Computed values

At the transition-state theory on optB88-vdW//r2SCAN+rVV10 level, tricarbonyl(trimethylenemethane)ruthenium adsorbed on a full inhibitor layer of CF3COOH (bound by CF3COOH + OH* → C2O2F3* + H2O; 3.4 per nm²) on a-SiO2 (4.1 OH/nm²) (1.45 nm² cell) (remark: not checked against measurements; one patch of a glass that a learned potential made; the slab has a lower form; with estimated vibrations) shows an activation energy for molecular desorption from the Arrhenius equation at 250 °C of 0.66 eV, a log10 k_des (k_des in s⁻¹) for desorption of the intact molecule at 150 °C of 9.7, a log10 k_des (k_des in s⁻¹) for desorption of the intact molecule at 250 °C of 11.2 and a log10 k_des (k_des in s⁻¹) for desorption of the intact molecule at 350 °C of 12.2.